Computed values

Calculations on the gold interstitial (Au$_{i}$) in 4H-silicon carbide (in the growth that favours it most, with chemical potentials relative to the elements of 0 eV for Au) with r2SCAN with HSE06 band edges (remark: a lower state may be missing; not checked against measurements) yield a defect formation energy ΔH$_{D}$,q (q = +1, E$_{F}$ = E$_{V}$) of 8.32 eV, a defect formation energy ΔH$_{D}$,q (q = 0, E$_{F}$ = E$_{V}$) of 10.67 eV, a defect formation energy ΔH$_{D}$,q (q = -1, E$_{F}$ = E$_{V}$) of 13.03 eV and a formation energy ΔE$_{f}$ with the Fermi level at the center of the bandgap of 9.89 eV.